Compound	System	Method	Remark	Result
CHCHO* → C2H2* + O* on Rh(111)	-	harmonic transition-state theory on rev-vdW-DF2	this method missed its lab check on barriers	log10(kf/s⁻¹) at 200 °C 0.0; log10(kf/s⁻¹) at 300 °C 2.2; log10(kf/s⁻¹) at 400 °C 3.8; 300 °C reverse rate constant per site at unit coverages, log10(k/s⁻¹) -0.5
Si	fluorine–carbon complex (F_i–C_Si), charge 0, spin 1/2, about Cs symmetry, nucleus: Si with 4 Si at 2.33 to 2.36 Å, 3.47 Å from the atom with the most spin, mean of 2 alike	HSE	this charge is never the stable one; probably depends on the cell's size; the isotropic part lacks core polarization	²⁹Si HFC Axx (principal value of smallest magnitude) -19.5 MHz; middle principal silicon-29 HFC value by magnitude -20.1 MHz; largest-magnitude principal value of the ²⁹Si hyperfine tensor -20.8 MHz